Computed values

crystal	case	theory	Bader atomic charge Q(N) of the reacting atom in the transition-state structure [e]	Bader atomic charge Q(H) of the reacting atom in the transition-state structure [e]	Bader atomic charge Q(Si) of the reacting atom in the transition-state structure [e]	Bader atomic charge Q(C) of the reacting atom in the transition-state structure [e]
NH2/NH-terminated β-Si3N4(0001) (6.0 NH2 nm⁻², 6.0 NH nm⁻²)	reaction N-H* + SiMe3(NMe2) → N-SiMe2(NMe2)* + CH4 (first ligand exchange), A = 1.50 nm² per surface cell	r²SCAN+rVV10	-1.83	0.43	3.01	-0.45